Task: estimate the HSE06 result for a nearest-neighbor N_O–Sr_Zr pair in monoclinic ZrO₂ (charge +2, spin 1/2, on the O site with 3 Zr at a mean 2.09 Å, about C1 symmetry, nucleus: Zr with 7 O at 2.01 to 2.35 Å, 3.15 Å from the atom with the most spin).
Answer: e²qQ/h (⁹¹Zr) -38.5 MHz, quadrupolar asymmetry parameter ηQ 0.49, integrated spin magnetization in the atom's Voronoi volume 0.009 electrons, integrated s spin density inside the atomic PAW sphere 0.002 electrons, spin-up minus spin-down p occupation in the atom's PAW sphere 0.001 electrons and d contribution to the site's PAW-sphere spin magnetisation 0.005 electrons

Task: estimate the DD-PBE0 on HSE06 geometries result for a nearest-neighbor Al_Hf–Ti_Hf pair in ordered Hf₀.₅Zr₀.₅O₂ in Pc, monoclinic (polar orthorhombic phase, Hf and Zr in alternate (001) planes, charge 0, spin 1/2, about C1 symmetry, nucleus: Zr with 7 O at 2.05 to 2.34 Å, 3.57 Å from the atom with the most spin) (remark: a lower, rearranged state exists).
Answer: e²qQ/h (⁹¹Zr) -27.8 MHz and integrated spin magnetization in the atom's Voronoi volume -0.001 electrons